Compound; Symmetry; Functional; Remark; Result; experiment
MnC₆S; Amm2; r2SCAN+rVV10; -; "largest atomic moment 4.27 μB; magnetisation 0.00 T; size of the spin polarisation at Fermi level 0.00 %; lead of parallel spins over the best other order -67 meV per magnetic atom"; -
Ti₄Fe₃Zn₅; P6̄m2; DFT-PBEsol; -; "largest atomic moment 1.58 μB; magnetisation 0.16 T; size of the spin polarisation at Fermi level 12 %; lead of parallel spins over the best other order 4 meV per magnetic atom"; -
Y₄MnFe₃O₁₂; P2₁/c; DFT-r2SCAN; -; "largest atomic moment 3.80 μB; magnetisation 0.21 T; lead of parallel spins over the best other order -190 meV per magnetic atom"; -
HfMn₄; I4/m; DFT-r2SCAN; -; "largest atomic moment 3.55 μB; magnetisation 0.00 T; size of the spin polarisation at Fermi level 0.00 %; lead of parallel spins over the best other order -41 meV per magnetic atom"; -
perovskite potassium nickel trifluoride; Pm3̄m; DFT-HSE06; -; "largest atomic moment 1.75 μB; magnetisation 0.00 T; lead of parallel spins over the best other order -67 meV per magnetic atom"; ordered moment 1.9 μB (perovskite, for Ni, neutron diffraction)
Mn9Fe; P4/mmm; DFT-r2SCAN; -; "largest atomic moment 3.84 μB; magnetisation 0.47 T; size of the spin polarisation at Fermi level 15 %"; -
Fe3Ni3Sb4; P-3m1; r2SCAN+rVV10; -; "largest atomic moment 2.79 μB; size of the spin polarisation at Fermi level 22 %"; -
Fe₃(HPO₄)(H₂PO₄)(OH)₆·6H₂O; P1; r2SCAN+U+rVV10; -; "largest atomic moment 4.04 μB; magnetisation 0.00 T; lead of parallel spins over the best other order -89 meV per magnetic atom"; -
CaTi₅Ag; Cmc2₁; DFT-r2SCAN; the magnetic order is undecided; "largest atomic moment 0.75 μB; magnetisation 0.00 T; size of the spin polarisation at Fermi level 0.00 %"; -
InRuO₄; Pbcn; DFT-r2SCAN; -; "largest atomic moment 1.41 μB; magnetisation 0.00 T; lead of parallel spins over the best other order -127 meV per magnetic atom"; -
BaFe₂TiO₆; R3m; r2SCAN+U; the magnetic order is undecided; "largest atomic moment 3.94 μB; magnetisation 0.25 T; lead of parallel spins over the best other order -197 meV per magnetic atom"; -
LaCo₂As₃; P1̄; r2SCAN+rVV10; -; "largest atomic moment 0.98 μB; magnetisation 0.05 T; size of the spin polarisation at Fermi level 25 %"; -